Calculated properties

CsGeBr2F in Cm was studied in r2SCAN+rVV10, where its shortest Ge–F distance equals 1.81 angstrom, its shortest Ge–Br distance equals 2.63 angstrom and its shortest Cs–Br distance equals 3.68 angstrom.
V5Mn in No. 74 was studied in DFT-r2SCAN, where its smallest vanadium–vanadium separation d_min equals 2.51 angstrom and its shortest V–Mn distance equals 2.55 angstrom.
Ba2YCu3O6F in No. 47 was studied in r2SCAN+U, where its shortest Cu–O distance equals 1.86 angstrom, its shortest Cu–F distance equals 1.97 angstrom, its shortest Y–O distance equals 2.39 angstrom and its shortest Ba–O distance equals 2.78 angstrom.
FePtP in No. 129 was studied in DFT-r2SCAN, where its shortest Fe–P distance equals 2.22 angstrom and its shortest Pt–P distance equals 2.26 angstrom.
Within r2SCAN+rVV10, Rb4BrClF2 in No. 74 is found to have a shortest Rb–F distance of 2.85 angstrom, a shortest Rb–Cl distance of 3.24 angstrom and a shortest Rb–Br distance of 3.29 angstrom.
Within DFT-r2SCAN, MgRuSn2 in Cmcm is found to have a shortest Ru–Sn distance of 2.71 angstrom and a shortest Mg–Ru distance of 2.88 angstrom.
Ti2CuZn3 in No. 25 was studied in DFT-r2SCAN, where its shortest Cu–Zn distance equals 2.41 angstrom, its smallest zinc–zinc separation d_min equals 2.43 angstrom, its shortest Ti–Zn distance equals 2.75 angstrom and its shortest Ti–Cu distance equals 2.76 angstrom.
Ni13Pt2 in No. 2 was studied in DFT-r2SCAN, where its smallest nickel–nickel separation d_min equals 2.42 angstrom and its shortest Ni–Pt distance equals 2.48 angstrom.
Tl3CeAc2Te6 in No. 12 was studied in r2SCAN+rVV10, where its shortest Ce–Te distance equals 3.22 angstrom, its shortest Ac–Te distance equals 3.32 angstrom and its shortest Tl–Te distance equals 3.46 angstrom.
Within DFT-r2SCAN, Ti5AlSn2 in I4/mcm is found to have a smallest aluminum–aluminum separation d_min of 2.57 angstrom, a smallest titanium–titanium separation d_min of 2.57 angstrom, a shortest Ti–Al distance of 2.76 angstrom and a shortest Ti–Sn distance of 2.78 angstrom.
Ba8CoTi3Si8O32 in No. 75 was studied in r2SCAN+U, where its shortest Si–O distance equals 1.59 angstrom, its shortest Ti–O distance equals 1.69 angstrom, its shortest Co–O distance equals 1.71 angstrom and its shortest Ba–O distance equals 2.66 angstrom.
Within DFT-r2SCAN, Sr3Ni7N4 in No. 71 is found to have a shortest Ni–N distance of 1.74 angstrom and a shortest Sr–N distance of 2.59 angstrom.